Computed values

Q: What does PBE0-D3(BJ)/SMD//B3LYP-D4 give for the Y-O cleavage reaction in the wet etch of Y silicate by aqueous OH⁻ (model cluster Y(OH)2(H2O)-OSi(OH)3) (explicit solvation by 3 extra waters, 1 molar etchant, hydrolytic mechanism) (remark: this method missed its lab check; includes the metal's uptake of water; the metal may hold too few waters; forms with a further bridge, which can be much lower, were left out)?
A: The ΔG of the product complex vs. separated reactants (25 °C) is -42.7 kJ mol⁻¹.